Computed values

With hybrid DFT (HSE06), we obtain for N on O's site next to Sr on Hf's site in HfO2 (Pca21) (in its lowest form at each charge) (remark: the supercell may bias an open shell's anisotropy; not checked against measurements) a change in defect formation energy at -1.5% volumetric strain under hydrostatic deformation, charge state 0 of 341 meV, a change in defect formation energy at +1.5% volumetric strain under hydrostatic deformation, charge state 0 of -336 meV, a formation enthalpy change of the defect in charge state 0 with -2% equibiaxial strain in the (001) plane of 456 meV, a formation enthalpy change of the defect in charge state 0 with +2% equibiaxial strain in the (001) plane of -469 meV, a formation energy change ΔE_form of the defect in charge state 0 (uniaxial stress ∥ [100], -1% strain) of 95 meV and a formation energy change ΔE_form of the defect in charge state 0 (uniaxial stress ∥ [100], +1% strain) of -95 meV.

With hybrid DFT (HSE06), we obtain for C on Si's site next to C on Si's site in 3C-SiC (F-43m) (in its lowest form at each charge) (remark: the pair may not be bound; not checked against measurements) a change in defect formation energy at -1.5% volumetric strain under hydrostatic deformation, charge state 0 of -438 meV, a change in defect formation energy at +1.5% volumetric strain under hydrostatic deformation, charge state 0 of 423 meV, a ΔE_f at -2% biaxial strain in the (001) plane, lowest-energy defect orientation, q = 0 of -820 meV, a ΔE_f at +2% biaxial strain in the (001) plane, lowest-energy defect orientation, q = 0 of 728 meV, a strain-induced shift in formation energy for the lowest-energy defect orientation, uniaxial stress along [110], -1% strain, q = 0 of -220 meV and a strain-induced shift in formation energy for the lowest-energy defect orientation, uniaxial stress along [110], +1% strain, q = 0 of 193 meV.